First-principles data

Al<sub>2</sub>Te<sub>4</sub>O<sub>11</sub> in P2<sub>1</sub>/c
functional: r²SCAN
energy separation ΔE to the next valence band: 0.00 eV

K2SeF6 in P-3m1
functional: r²SCAN
energy separation ΔE to the next valence band: 2.23 eV

NaInP<sub>2</sub>S<sub>7</sub> in C2
functional: r²SCAN
energy separation ΔE to the next valence band: 0.33 eV

SrGa<sub>2</sub>Br<sub>6</sub> in R3
functional: r2SCAN+rVV10
energy separation ΔE to the next valence band: 0.95 eV

C<sub>13</sub>H<sub>9</sub>FN<sub>2</sub>O<sub>4</sub> in P2<sub>1</sub>
functional: r2SCAN+rVV10
energy separation ΔE to the next valence band: 0.00 eV

Rb<sub>3</sub>BeH<sub>5</sub> in I4/mcm
functional: r²SCAN
energy separation ΔE to the next valence band: 1.01 eV

C<sub>8</sub>H<sub>7</sub>BrN<sub>4</sub> in Pca2<sub>1</sub>
functional: r2SCAN+rVV10
energy separation ΔE to the next valence band: 0.00 eV

Ra<sub>3</sub>MgTa<sub>2</sub>O<sub>9</sub> in P-3m1
functional: r²SCAN
energy separation ΔE to the next valence band: 0.00 eV

Cd<sub>2</sub>P<sub>6</sub>O<sub>17</sub> in P2<sub>1</sub>/c
functional: r²SCAN
energy separation ΔE to the next valence band: 0.00 eV

C<sub>24</sub>H<sub>34</sub>N<sub>2</sub>O<sub>12</sub> in P-1
functional: r2SCAN+rVV10
energy separation ΔE to the next valence band: 0.21 eV

YInO<sub>3</sub> in R-3c
functional: r²SCAN
energy separation ΔE to the next valence band: 0.00 eV

Sr<sub>2</sub>CaUS<sub>6</sub> in P2<sub>1</sub>/c
functional: r2SCAN+rVV10
energy separation ΔE to the next valence band: 0.00 eV

Li<sub>2</sub>S<sub>2</sub> in P4<sub>2</sub>/mnm
functional: r²SCAN
energy separation ΔE to the next valence band: 0.00 eV

SrGa<sub>2</sub>Te<sub>4</sub> in Cccm
functional: r2SCAN+rVV10
energy separation ΔE to the next valence band: 0.00 eV

Ho<sub>3</sub>NTe<sub>3</sub> in P2<sub>1</sub>/c
functional: r2SCAN+rVV10
energy separation ΔE to the next valence band: 0.21 eV

C<sub>10</sub>H<sub>9</sub>Mo<sub>2</sub>N<sub>3</sub>O<sub>8</sub> in P-1
functional: r2SCAN+rVV10
energy separation ΔE to the next valence band: 0.02 eV

C<sub>10</sub>H<sub>9</sub>ClN<sub>2</sub>O<sub>6</sub> in P-1
functional: r2SCAN+rVV10
energy separation ΔE to the next valence band: 0.01 eV

Ca<sub>3</sub>Ta<sub>4</sub>O<sub>12</sub>F<sub>2</sub> in R-3m
functional: r²SCAN
energy separation ΔE to the next valence band: 0.05 eV

Li<sub>3</sub>NdBi<sub>2</sub>S<sub>6</sub> in C2/m
functional: r²SCAN
energy separation ΔE to the next valence band: 0.69 eV

C<sub>5</sub>H<sub>5</sub>ClN<sub>2</sub> in P2<sub>1</sub>/c
functional: r2SCAN+rVV10
energy separation ΔE to the next valence band: 0.01 eV

K2(SH)(SeH) in Pm
functional: r²SCAN
energy separation ΔE to the next valence band: 0.00 eV

YSF in P6<sub>3</sub>/mmc
functional: r²SCAN
energy separation ΔE to the next valence band: 0.00 eV

Ga2SbAs in I-42d
functional: r2SCAN+rVV10
energy separation ΔE to the next valence band: 0.00 eV

K<sub>4</sub>TlF<sub>5</sub> in Immm
functional: r²SCAN
energy separation ΔE to the next valence band: 2.12 eV